First-principles data

HSE06 predicts that a complex of interstitial C and a P substitutional on Si (C_i–P_Si) in 4H-carborundum has a total magnetic moment in charge state +3 of 0 Bohr magnetons, a total magnetic moment in charge state +2 of 1 Bohr magnetons, a total magnetic moment in charge state 0 of 1 Bohr magnetons and a total magnetic moment in charge state -1 of 0 Bohr magnetons.
r²SCAN+rVV10 with HSE06 band edges predicts that an O substitutional on Sb (O_Sb) in wurtzite aluminium antimonide (No. 186) (remark: further charges may be stable) has a zero-phonon line energy E_ZPL for capture of an electron by the defect with charge +1 of 1.05 eV, a Franck–Condon relaxation energy on electron trapping by the +1 charge state of 0.29 eV, an average vibrational quantum for electron capture by a centre of charge +1 of 18 meV, a Huang–Rhys factor S (lower bound, electron capture, q = +1) of 15.5, a classical electron capture barrier for charge state +1 of 0.50 eV and an Eem (radiative e⁻ capture, initial charge +1) of 0.76 eV.
r²SCAN+rVV10 predicts that monoclinic silicon monoarsenide(20-1) (outermost layer As, subsurface 2 As) has a cleavage energy of 17.7 meV/Å^2 and a half the trace of the surface stress tensor (tensile positive) of 0.2 N/m.
r2SCAN predicts that a neutral O monovacancy (V_O) in Bi6O8S (No. 148) (18f position, fractional coordinates 0.05, 0.64, 0.8, oxygen-rich environment) has a formation energy of 3.02 eV.
r²SCAN with HSE06 band edges gives RbLiHfS3 (No. 63) a p-type Fermi-level pinning energy relative to the valence band maximum of 0.38 eV and an n-type Fermi-level limit below the conduction band edge of -0.28 eV.
r²SCAN+rVV10 gives Bi2Te2S (No. 160) an exfoliation energy (E_exf) of 20.9 meV/Å^2, an exfoliation energy E_exf of 66 meV atom⁻¹, a work function difference ΔΦ between the two faces of the monolayer of 0.85 eV and an out-of-plane distance between a layer's outermost nuclei of 7.28 angstrom.
DD-RSH-CAM predicts that a Li substitutional on Ca (Li_Ca) in Ba2CaAl2P4 (No. 12) has a (-1/+1) transition level above the valence band of 0.34 eV and a (-1/+1) transition level below the conduction band of 0.78 eV.
HSE06 predicts that Cl on O's site in La2Pd2O5 (P42/m) (site 8k at 0.2 0.59 0.24) has a (0/+1) donor level above the valence band of 1.98 eV, a (0/+1) donor level below the conduction band of 0.89 eV, a (-1/0) acceptor level above the valence band of 2.33 eV and a (-1/0) acceptor level below the conduction band of 0.54 eV.